Simulation summary

| Compound | Space group | Functional | Remark | Result |
|---|---|---|---|---|
| rhombohedral Co3NiAl4 | R3 | GGA-PBE | - | atomic volume 12 Å³ per atom |
| tetragonal Pb2ZrTiO6 | P4mm | GGA-PBE | without LO-TO splitting | highest optical phonon frequency at Γ 794 cm⁻¹ |